First-principles data

When LiSc$_2$H$_3$O$_2$ [R3m] is calculated with DFT (r2SCAN), the high-frequency dielectric constant is 6.42, the lowest optic-mode frequency ω$_{opt}$,min is 170 cm^-1, the ω$_{max}$(Γ) with LO–TO splitting is 1419 cm^-1, the maximum refractive index n over all polarization directions is 2.62 and the largest principal value of Z*(Sc) is 4.37 e.
We ran DFT (r2SCAN) on chalcopyrite CuGaS2 [I-42d] and found that its high-frequency dielectric constant is 7.43, its lowest zone-centre optical mode frequency is 84 cm^-1, its ω$_{max}$(Γ) with LO–TO splitting is 389 cm^-1 and its average polar-mode frequency ⟨ω⟩ is 260 cm^-1. When it is measured, the electronic permittivity is 6.15 (298 K).
When LiY2AgS4 [C2/m] is calculated with DFT (r2SCAN), the high-frequency dielectric constant is 6.04, the lowest optic-mode frequency ω$_{opt}$,min is 24 cm^-1, the ω$_{max}$(Γ) with LO–TO splitting is 339 cm^-1 and the frequency of Ag vibrating in phase with its periodic images is 46 cm^-1.
We ran DFT (r2SCAN) on Na$_2$TiGeO$_5$ [Ima2] and found that its high-frequency dielectric constant is 3.82, its lowest optic-mode frequency ω$_{opt}$,min is 126 cm^-1, its ω$_{max}$(Γ) with LO–TO splitting is 904 cm^-1 and its dielectric factor 1/ε∞ − 1/ε0 in the Fröhlich coupling is 0.200.
We ran DFT (r2SCAN) on ZrV$_2$O$_7$ [R$\bar{3}$m] and found that its high-frequency dielectric constant is 3.54, its lowest optic-mode frequency ω$_{opt}$,min is -25 cm^-1, its ω$_{max}$(Γ) with LO–TO splitting is 1025 cm^-1, its maximum refractive index n over all polarization directions is 1.90 and its largest principal value of Z*(Zr) is 8.20 e.
When NaZnZr2F11 [C2/m] is calculated with DFT (r2SCAN), the high-frequency dielectric constant is 2.22, the lowest zone-centre optical mode frequency is -66 cm^-1 and the ω$_{max}$(Γ) with LO–TO splitting is 676 cm^-1.
We ran DFT (r2SCAN) on KBF4 [F-43m] and found that its high-frequency dielectric constant is 1.67.
When LiAlO$_2$ [Fmm2] is calculated with DFT (r2SCAN), the high-frequency dielectric constant is 2.35, the lowest zone-centre optical mode frequency is 238 cm^-1 and the ω$_{max}$(Γ) with LO–TO splitting is 1004 cm^-1.
We ran DFT (r2SCAN) on Na$_3$Dy$_2$(BO$_3$)$_3$ [C2] and found that its high-frequency dielectric constant is 2.98, its lowest zone-centre optical mode frequency is 89 cm^-1 and its ω$_{max}$(Γ) with LO–TO splitting is 1408 cm^-1.
When Na$_2$Al$_2$O(BO$_3$)$_2$ [C2] is calculated with DFT (r2SCAN), the high-frequency dielectric constant is 2.39, the lowest optic-mode frequency ω$_{opt}$,min is 37 cm^-1 and the ω$_{max}$(Γ) with LO–TO splitting is 1421 cm^-1.
We ran DFT (r2SCAN) on CuVO$_3$ [Fmmm] and found that its high-frequency dielectric constant is 5.55.
When CsNb(PO$_4$)$_2$ [C2/m] is calculated with DFT (r2SCAN), the high-frequency dielectric constant is 2.98, the lowest optic-mode frequency ω$_{opt}$,min is 36 cm^-1, the ω$_{max}$(Γ) with LO–TO splitting is 1282 cm^-1, the maximum refractive index n over all polarization directions is 1.77 and the largest principal value of Z*(Nb) is 7.72 e.
When LiICl$_4$ [P$\bar{1}$] is calculated with DFT (r2SCAN), the high-frequency dielectric constant is 4.14.
We ran hybrid DFT (HSE06) on β-SrCN$_2$ and found that its high-frequency dielectric constant is 2.94, its lowest zone-centre optical mode frequency is 197 cm^-1 and its ω$_{max}$(Γ) with LO–TO splitting is 2226 cm^-1.
When CaMg$_2$Bi$_2$ [P6$_3$/mmc] is calculated with DFT (r2SCAN), the high-frequency dielectric constant is 11.13.
We ran DFT (r2SCAN) on KSeCN [Pbcm] and found that its high-frequency dielectric constant is 3.03.